compound; space group; system; theory; remark; result
zinc-blende CdTe; F-43m; interstitial Ag, with the pure elements as reservoirs; HSE06; "a lower state may be missing; not checked against measurements"; "formation energy for E_F in the middle of the band gap 0.60 eV; stable charge state q at midgap E_F 1 e; defect formation energy at the valence band maximum (q = +1) -0.18 eV"
interstitial C defect in the near-interface region of a SiO2/4H-SiC(11-20) stack; -; in amorphous SiO2, 4.6 Å from interface 2, coordinated by 1 O and 1 Si in charge state +2 and by 1 O and 2 Si in charge state -2; HSE06; "one site in one model; its rebonding leaves an atom further out short of a bond"; "net spin magnetic moment in charge state +2 0.00 μB; d_min of the C atom (bond to O, q = +2) 1.109 Å; IAO charge of the C atom, charge state +2 0.33 e"
monoclinic HfO2; P21/c; Rh on Hf's site, charge 0, spin 1/2, about C1 symmetry, nucleus: O with 1 Rh at 1.91 Å and 2 Hf at 2.09 to 2.16 Å, 1.91 Å from the atom with the most spin; DD-PBE0 on HSE06 geometries; -; "isotropic hyperfine parameter a for ¹⁷O -7.12 MHz; ¹⁷O anisotropic hfi parameter (A∥ − a)/2 -18.8 MHz; ¹⁷O C_Q -5.95 MHz; spin-up minus spin-down electron count in the atom's Voronoi cell 0.101 electrons"
Ge(100)-2×1 with the dangling bond of every dimer atom saturated by one Br; -; "etch step (*Ge)2GeBr2 + HBr(g) → (*Ge)GeBr3 + *GeH (HBr breaking the Ge-Ge back bond; once the site has reacted with 1 HBr), computational cell spanning 1.28 nm² in the surface plane"; r2SCAN+rVV10; "this method missed its lab check on barriers; a higher saddle may lie on the way; includes the strain of a crowded layer"; "E_a (from the adsorbed state) 1.57 eV; TS energy relative to isolated reactants 1.33 eV; backward activation energy E_a,b 1.48 eV; overall energy barrier (largest rise from any state to a later one) 1.57 eV"
hydroxylated α-Al2O3(0001), with 15.3 bridging OH per nm²; -; "C atom (in a molecule with no bond to the surface; bonded to 2 H and 2 C; one of 2 alike) of intact adsorbed trimethyl(pyrrolidino)silane, coverage 0.73 per nm²"; r2SCAN on r2SCAN+rVV10 geometries; -; "ground-state Bader charge of C 0.02 e; Bader charge of C with the core hole (hole charge included) -1.10 e; increase in the adsorbate's Bader electron population with the core hole (an overestimate of the charge transfer) 0.07; highest minus lowest initial-state C 1s core-level shift (CLS) among like atoms 0.13 eV"
clean AlN(10-10); -; "surface Al atom (bonded to 3 N, and to Cl of the adsorbate; 0.1 Å below the adsorbate-free surface's top heavy atom; one of 2 alike) beside intact adsorbed Si2Cl6, coverage = 1.08/nm2"; r2SCAN on r2SCAN+rVV10 geometries; at best metastable, as a reacted form is lower; "ground-state Bader charge of Al 2.37 e; Bader charge of Al with the core hole (hole charge included) 2.58 e; highest minus lowest initial-state Al 2p3/2 core-level shift (CLS) among like atoms 0.09 eV"
gallium arsenide; -; Zn_Ga-V_As, charge +1, spin 1/2, about Cs symmetry, nucleus: Ga with 4 As at 2.45 to 2.47 Å, 4.03 Å from the atom with the most spin, mean of 2 alike; r2SCAN on HSE06 geometries; "this charge is never the stable one; the isotropic part lacks core polarization; in a test radical the isotropic part was over 25% off the all-electron value"; "Fermi contact term for ⁶⁹Ga 55.8 MHz; b(⁶⁹Ga) (axial hf term, A∥ = a + 2b) 4.73 MHz"
bare Si0.5Ge0.5(100), with buckled dimers (p(2×2)); -; "surface Si atom (bonded to 3 Ge, and to C of the adsorbate; 0.4 Å below the adsorbate-free surface's top heavy atom) beside reacted ZnEt2 (split into C2H5Zn (on Ge) and C2H5 (on Si)), coverage 0.82 per nm²"; r2SCAN ΔSCF on r2SCAN+rVV10 geometries; "its lab check passed, but had no case like this; one random arrangement of the alloy; other products may be lower"; "Si 2p3/2 binding energy (referenced to the vacuum level of the adsorbate-free surface, calibrated to one measured line) 104.28 eV; Si 2p3/2 chemical shift referenced to the substrate's own Si 2p3/2 line 0.07 eV; initial-state part of BE(Si 2p3/2) − BE(substrate Si 2p3/2) -0.08 eV; screening component of the substrate-referenced silicon 2p3/2 binding-energy shift 0.15 eV"
the gas-phase dissociative ionization e⁻ + AsMe2(SiMe3) → AsMe2⁺ + SiMe3 + 2 e⁻; -; -; r2SCAN-D4//ωB97X-D3(BJ); not checked against measurements; minimum energy thermochemically required for the reaction at 0 K 10.60 eV
gallium antimonide; -; V_Ga-V_Sb, lowest-energy configuration for each charge state; HSE06; not checked against measurements; "hydrostatic strain-induced shift in formation energy for charge state q = 0 at ΔV/V = -1.5% -7 meV; hydrostatic strain-induced shift in formation energy for charge state q = 0 at ΔV/V = +1.5% -11 meV; E_f(ε) − E_f(0) for charge state q = 0, biaxial strain ε = -2% in the (001) plane, most favorable orientation -72 meV; E_f(ε) − E_f(0) for charge state q = 0, biaxial strain ε = +2% in the (001) plane, most favorable orientation -71 meV; ΔE_form (-1% strain, uniaxial stress ∥ [110], q = 0, most stable orientation) -20 meV; ΔE_form (+1% strain, uniaxial stress ∥ [110], q = 0, most stable orientation) -22 meV"
cubic carbon; No. 227; Cr_C center, charge -1, spin 1/2, about D2d symmetry, nucleus: C with 4 C at 1.54 to 1.56 Å, 2.96 Å from the atom with the most spin, mean of 4 alike; r2SCAN on HSE06 geometries; in a test radical the isotropic part was over 25% off the all-electron value; "isotropic ¹³C hyperfine coupling constant 0.31 MHz; ¹³C anisotropic hyperfine parameter b (A∥ = a + 2b) 0.87 MHz"
amorphous InGaZnO4 quenched at 270 K/ps; -; metal atom (of those within 4 Å) whose 1s level changes most at interstitial H (charge +1); HSE06 ΔSCF on r2SCAN geometries; "not checked against measurements; a learned potential made the glass; some sites include a lasting rearrangement of the glass"; "site-to-site variation (1σ) in the Ga 2p core-level shift across the 14 sites where the atom in question is Ga 0.21 eV; site-to-site variation (1σ) in the Zn 2p core-level shift across the 13 sites where the atom in question is Zn 0.30 eV"
interstitial H in the near-interface region of the Si3N4/GaN(1-100) system; -; 2.2 Å into the GaN layer from interface 2, coordination 1 N (q = +1) and 3 Ga (q = -1); HSE06; "one site in one model; its rebonding leaves an atom further out short of a bond"; "net spin magnetic moment in charge state +1 0.00 μB; d_min of the H atom (bond to N, q = +1) 1.021 Å; IAO charge of the H atom, charge state +1 0.28 e"
isolated slab with 6 metal-atom layers built from bulk P21/c Hf0.5Zr0.5O2 in the (001) orientation; -; Hf and Zr in alternate planes, 2×1 cell, bare, doped with 1 Ti for Hf per 53 Å² cell, dopants in the outermost cation layer at the face with the lower vacuum level before doping; LDA on r2SCAN+rVV10 geometries; "not checked against measurements; includes a lasting rearrangement of the host"; "E_sol vs. TiO2 (rutile, consumed) and HfO2 (monoclinic, released) -0.694 eV per Ti; change in vacuum level difference upon doping (initially higher-E_vac face minus initially lower-E_vac face) -0.32 eV"
hexagonal Ti2AlN; No. 194; vacancy-mediated migration of beryllium, substitutional on the Al site, paired with V_Al; r2SCAN; "not checked against measurements; activation energies built on it missed their lab check"; "in-plane migration barrier, (001) plane 0.79 eV; highest transition-state energy among the impurity hops, referenced to the ground-state impurity–vacancy complex 0.76 eV"
otherwise clean silicon (001)-(2×1) surface; -; "reaction SiHCl2* → SiCl2* + H* (decomposition of an adsorbed fragment; the group's H moves to a surface Si atom that is three or more bonds from its site, and its Si atom bonds to a surface Si atom that is two bonds from its site) at the two atoms of one dimer (Si-SiHCl2 and Si-H), cell cross-section 2.36 nm² parallel to the surface"; r2SCAN+rVV10; "this method missed its lab check on barriers; a lower path may exist; the reference surface relaxed to a lower form"; E_a 1.49 eV
rhombohedral perovskite lanthanum aluminate; -; Mg_Al-V_O, charge -1, atom: Mg with 5 O at 1.98 to 2.01 Å, part of the defect; PBEsol ΔSCF on r2SCAN geometries; "such values missed their lab check, which had only other elements; the frozen core may make Mg's shifts 10 to 20% too large"; ΔE_B(Mg 2p) relative to Mg_Al (q = -1) -0.06 eV
4-atom Re cluster on θ-TaN(0001) with a full layer of NH in the sites of the next N; -; -; PBEsol; "an idealized termination; the same calculation in r2SCAN+rVV10 missed its lab check; reactions weren't searched for, so a lower one may exist"; energy of the configuration with broken surface bonds relative to the lowest-energy intact one -4.29 eV
hexagonal silicon carbide; No. 186; Si-site As at an a-type TED, polytype 4H, 1/3⟨11-20⟩(1-100) slip system, ξ = [0001], minimum-energy core among those found, linear defect density of 1 per 10.1 Å; r2SCAN; "this method missed its lab check in Si; may not be converged with the cell's size; a better reconstructed core would probably bind less"; "binding energy to the dislocation (positive = attractive) at a Fermi level 0.69 eV above the VBM 1.25 eV; binding energy to the dislocation (positive = attractive) at a Fermi level 1.38 eV above the VBM 2.02 eV"
gaseous Si(NH2)2; -; name: diamidosilicon; binary-encounter-Bethe (BEB) theory on G0W0 levels//ωB97X-D3(BJ); not checked against measurements; "total ionisation cross section σ_ion for 10 eV electrons 0.288 Å²; total ionisation cross section σ_ion for 12 eV electrons 1.06 Å²; total ionisation cross section σ_ion for 15 eV electrons 2.30 Å²; total ionisation cross section σ_ion for 20 eV electrons 4.28 Å²; total ionisation cross section σ_ion for 30 eV electrons 6.98 Å²; total ionisation cross section σ_ion for 50 eV electrons 9.00 Å²"
bilayer of α-In2Se3-type In2S3 (fourfold side down) on α-In2Se3-type In2S3 (fourfold side up) midway between AcBbA BcCaB and AcBbA CaAbC stacking; -; P_⊥ = 4 GPa, sites bottom → top, anions uppercase; LDA; "not checked against measurements; a layer's own planes slip at some shifts, so it may keep its form only by symmetry"; "energy (enthalpy) relative to AcBbA BcCaB stacking 64.58 meV per unit cell; van der Waals gap (distance between facing atomic planes) 2.564 Å"
a-InGaZnO (In:Ga:Zn = 1:3:6); -; "O atom (bonded to 4 Zn; 2.45 Å from the defect) at interstitial H (charge -1; as a hydroxyl; nearest metals Zn at 2.4 Å, Zn at 2.4 Å, Ga at 2.6 Å, In at 2.7 Å and Ga at 3.0 Å)"; LAK on r2SCAN geometries; "such values missed their lab check; a learned potential made the glass; metals trap two of the electrons, and in HSE06 such forms are almost never as stable as charge +1; includes a lasting rearrangement of the glass; the sign means little, as η is near 1"; ¹⁷O C_Q -3.11 MHz
amorphous SiO2 with 4.1 OH per nm²; -; etch step (*O)2SiF(OH) + HCl(g) → (*O)2SiClF + H2O(g) (HCl replacing OH), at a site where one Si atom starts bonded to F at 1.59, O at 1.59, O at 1.61, O at 1.63 Å, 1.45 nm² cell; transition-state theory on rev-vdW-DF2//r2SCAN+rVV10; "r2SCAN+rVV10 missed its lab check on barriers; one patch of a glass that a learned potential made; one site of one small amorphous model; the reference surface relaxed to a lower form; the surface is metastable, as it has a lower form"; "common logarithm of the elementary-step rate constant in s⁻¹ at 25 °C, referenced to the adsorbed state -3.7; common logarithm of the elementary-step rate constant in s⁻¹ at 250 °C, referenced to the adsorbed state 3.1; common logarithm of the elementary-step rate constant in s⁻¹ at 600 °C, referenced to the adsorbed state 6.6"
first transition state of Al-N bond breaking in the aqueous etching of AlN by HCl (modeled with the Al(OH)F(H2O)-NHAl(OH)2(H2O) cluster); -; "3 further explicit waters, etchant at 1 mol/L, its parts already together, a path on which the metal first binds the new group; at this point: Al-Cl forms"; B3LYP-D4/C-PCM; -; "distance between the central Al and the leaving N 1.922 Å; modulus of the imaginary frequency ω_i 60 1/cm; Al···Cl distance for the bond being formed 3.141 Å; angle θ between the incipient bond and the bond to the leaving group (LG) 159 degrees"